Computed values

According to DFT-r2SCAN, KDA (KH2AsO4) (I-42d) has an avg. Bader charge (K) of 0.89 e, an avg. Bader charge (H) of 0.65 e, an avg. Bader charge (As) of 2.82 e and an avg. Bader charge (O) of -1.25 e.
According to r²SCAN+rVV10, CsYAuTe3 (Cmcm) has an avg. Bader charge (Cs) of 0.77 e, an avg. Bader charge (Y) of 1.83 e, an avg. Bader charge (Au) of -0.40 e and an avg. Bader charge (Te) of -0.74 e.
At the DFT-r2SCAN level, Mg1 O4 Sb2 (P42/mbc) shows an avg. Bader charge (Mg) of 1.76 e, an avg. Bader charge (Sb) of 1.90 e and an avg. Bader charge (O) of -1.39 e.
At the r²SCAN+U level, As2 O6 Pu1 Rb2 (P-3m1) shows an avg. Bader charge (Rb) of 0.85 e, an avg. Bader charge (Pu) of 2.56 e, an avg. Bader charge (As) of 1.72 e and an avg. Bader charge (O) of -1.28 e.